Calculated properties

r2SCAN shifted to the HSE06 gap predicts that Sr2GaOsO6 (space group Fm-3m) has a zero-frequency electronic refractive index of 2.23, an electronic contribution to the dielectric constant of 4.97, a RI at 589 nm of 2.39, an absorption threshold for vertical transitions at α = 1 μm⁻¹ of 2.82 eV, a theoretical absorption onset relative to the band gap of 0.83 eV and an absorption threshold for vertical transitions at α = 10 μm⁻¹ of 2.91 eV.